{"compound": "reaction Ru(acac)2(CO)2* + O* → Ru(acac)(CO)2* + CH3C(O)2CHC(CH3)O* on Ru(0001)", "system": "acac: acetylacetonate", "method": "harmonic transition-state theory on rev-vdW-DF2", "remark": "this method missed its lab check on barriers; only an estimate, as no saddle converged", "log10 of the forward rate constant in s⁻¹ at 200 °C, per site at unit coverages": 3.3, "log10 of the forward rate constant in s⁻¹ at 300 °C, per site at unit coverages": 5.1, "log10 of the forward rate constant in s⁻¹ at 400 °C, per site at unit coverages": 6.4, "log₁₀(k_−1/s⁻¹), reverse step, per site with θ = 1 for each reacting adsorbate, T = 300 °C": 1.5}
{"compound": "the reaction Mo(N(CH3)2)4* + H* → Mo(N(CH3)2)3* + HN(CH3)2* on Mo(110) precovered with 4.6 H per nm²", "system": "1.75 nm² cell", "method": "harmonic transition-state theory on optB88-vdW//rev-vdW-DF2", "remark": "the same calculation in rev-vdW-DF2 missed its lab check on clean surfaces' barriers; may be too fast, as any rise to the separated fragments isn't counted", "log10 of the forward rate constant in s⁻¹ at 200 °C, per site at unit coverages": -0.9, "log10 of the forward rate constant in s⁻¹ at 300 °C, per site at unit coverages": 1.5, "log10 of the forward rate constant in s⁻¹ at 400 °C, per site at unit coverages": 3.3}